Simulation summary

At the r²SCAN level, triclinic C₄H₅N₃O₂ (P1, no. 1) (+2% uniaxial strain along [010], other dimensions held) shows a mean electron mass of 3.00 electron masses.

At the r²SCAN level, ScWMo4 (C2/m) (+2% uniaxial strain along [001]) shows a lattice constant a of 10.15 Å, a lattice constant b of 3.164 Å, a lattice constant c of 6.510 Å, a density of 10.28 g/cm³, a mean distance to the nearest neighbour of 2.722 Å and a shortest distance from W to its first shell of neighbours of 2.782 Å.

At the MS1 level, cubic CaF₃Tl shows an onset of strong absorption (10 per μm) of 4.995 eV, a reflectance at 589 nm of 7.232 %, a refractive index at 589 nm of 1.736, an extinction coefficient at 589 nm of 0.000, a refractive index at 193 nm of 1.986 and an extinction coefficient at 193 nm of 0.900.

According to MEAM (force field), Mn3FeCo2Ni6 (Pmm2) (+2% biaxial strain in the (001) plane) has a volume of 11.7 Å³ per atom.

At the GGA-PBEsol level, hexagonal BiCHf₂ (P6₃/mmc, no. 194) (remark: without LO-TO splitting) shows a top optical phonon of 582 cm⁻¹.

At the HSE level, Ag4Cd2SiGeS8 (Pm) shows a calculated smallest direct gap of 2.057 eV.

According to HSE, cubic InLiNbRh (F4̄3m, no. 216) (on the lattice of LiNbRhAl) has a Poisson's ratio (Hill average) of 0.312, a longitudinal speed of sound in a polycrystal of 6.237 km/s, a transverse speed of sound in a polycrystal of 3.260 km/s and an elastic Debye temperature of 448.8 K.

At the HISS level, tetragonal Au₅Zn₃ (P4/mmm, no. 123) (at 20 GPa) shows a calculated band gap of 0.00 eV.

At the PBEsol+DMFT level, hexagonal CHfNbS (P6̄m2, no. 187) shows a calculated band gap of 0.00 eV.

According to r²SCAN, orthorhombic CuFeNb₃ (Fmmm, no. 69) (-2.25% biaxial strain in the (001) plane) has a lattice constant a of 5.151 Å, a lattice constant b of 8.313 Å, a lattice constant c of 14.62 Å, a density of 8.450 g/cm³, a mean distance to the nearest neighbour of 2.461 Å and a shortest distance from Nb to its first shell of neighbours of 2.501 Å.

According to AM05, rhombohedral Ba₃O₄Zn (R3̄c, no. 167) has a hole mass (harmonic mean over directions) of 1.004 m_e.

At the BEEF-vdW level, tetragonal GeMnZr (I4/mmm, no. 139) (+2.25% uniaxial strain along [001]) shows a density of states within about 0.2 eV of the Fermi level of 0.730 states/eV per atom, a spin polarisation near the Fermi level of 0.32 %, a largest spin moment on one atom of 2.294 μB, an energy relative to the unstrained cell of 4.680 meV/atom and a uniaxial stress, positive in tension of 4.015 GPa.

At the r²SCAN level, orthorhombic Cu₂HgSe₂SiTe₂ (Fmm2, no. 42) shows a volume of 25.3 Å³ per atom.

At the SOGGA level, cubic Cr₄TaTi (F4̄3m, no. 216) shows a calculated band gap of 0.00 eV.

According to PET-OMat-S (machine-learned potential), rhombohedral GaPdSn (R3m, no. 160) (remark: without LO-TO splitting) has a top optical phonon of 165 cm⁻¹.

According to MACE-MPA-0 (machine-learned potential), rhombohedral Cu₃MoTi₃ (R3m, no. 160) (at 3 GPa) has a volume of 14.5 Å³ per atom.